DFT results

When a single F-for-O substitution in an amorphous oxide with cation composition In:Ga:Zn = 1:3:6 (averaged over sites) is calculated with HISS (remark: a learned potential made the glass; not checked against measurements; some of its traps are shallow in r2SCAN, and may ionise in a larger cell), the transition level below conduction band (+1/-1) is -0.23 eV. We ran RPBE//rev-vdW-DF2 on the dissociation of adsorbed Co(CO)₃(NO) into adsorbed Co(CO)₃ and NO on the Si-terminated CoSi₂(111) surface (remark: this method puts whole depositions too far uphill) and found that its reaction energy (each species adsorbed separately) is -0.56 eV.